According to HSE06 on r²SCAN geometries, an H atom (neighbours In at 1.81 Å (which has 5 O); nearest O at 2.48 and 2.50 Å) at an O vacancy holding one H (charge -1; as H on metal; the missing O was bonded to 2 In and 1 Ga; nearest metals Ga at 1.5 Å, In at 1.8 Å, In at 2.3 Å, Ga at 3.0 Å and Ga at 3.3 Å) in In-Ga-O in the amorphous phase (In:Ga at. ratio 1:1) (remark: such values missed their lab check, which had only other elements; a learned potential made the glass; it may ionize in a larger cell; metals trap two of the electrons, and in HSE06 such forms are almost never as stable as charge +1) has a ²H quadrupolar coupling constant (C_Q) of 0.044 MHz and an EFG tensor asymmetry of 0.34.
At the r²SCAN+rVV10 level, the band of the antisymmetric deformation of CH3 bonded to C (4 modes per cell) at the reacting site after the step ZnEt* → Zn* + Et* (earlier: ZnEt2 dissociates at its bond to Et) on pristine Ir(111) (simulation cell of 1.0 nm²) (remark: not checked against measurements; noisy force constants; the product may have lower forms) shows an integrated IR absorption intensity per cell, polarised along the surface normal of 2.8 km/mol.
According to transition-state theory with Eckart tunneling on PBE0-D3(BJ)//ωB97X-D3(BJ), the gas-phase silylation SnCl2 + SiHCl3 → Sn(SiCl3)Cl + HCl (remark: not checked against measurements) has a log10 of the high-pressure-limit rate constant (cm³ molecule⁻¹ s⁻¹) at 100 °C of -30.3, a log10 of the high-pressure-limit rate constant (cm³ molecule⁻¹ s⁻¹) at 200 °C of -27.0, a log10 of the high-pressure-limit rate constant (cm³ molecule⁻¹ s⁻¹) at 300 °C of -24.8 and a log10 of the high-pressure-limit rate constant (cm³ molecule⁻¹ s⁻¹) at 400 °C of -23.2.
According to r²SCAN on HSE06 geometries, a pair made of a substitutional hafnium impurity at the lanthanum site and a lanthanum-site vacancy in hexagonal lanthanum(III) oxide (P-3m1) (charge -3, spin 1/2, about C1 symmetry, nucleus: La with 7 O at 2.32 to 2.76 Å, 6.77 Å from the atom with the most spin) (remark: not fully relaxed; probably depends on the cell's size; the isotropic part lacks core polarization) has a ¹³⁹La isotropic hyperfine coupling constant of 19.8 MHz and an anisotropic HF constant b of ¹³⁹La (defined by A∥ = a + 2b) of -0.39 MHz.